Calculations on URu3B2 [P6/mmm] with DFT-PBEsol yield a density of states within about 0.2 eV of the Fermi level of 0.643 states/eV per atom, a spin polarisation near the Fermi level of 24.64 % and a largest spin moment on one atom of 1.303 μB.
Calculations on Hf2TiN [Cmmm] with optB88-vdW yield a density of states within about 0.2 eV of the Fermi level of 0.662 states/eV per atom and a mean Fermi velocity of 3.048 10⁵ m/s.
With DFT-PBEsol, we obtain for TiTaRu2Si4 [P4mm] a density of states within about 0.2 eV of the Fermi level of 0.652 states/eV per atom.
Calculations on Pt3Ni4Sn [C2/m] with r2SCAN+rVV10 yield a density of states within about 0.2 eV of the Fermi level of 1.208 states/eV per atom.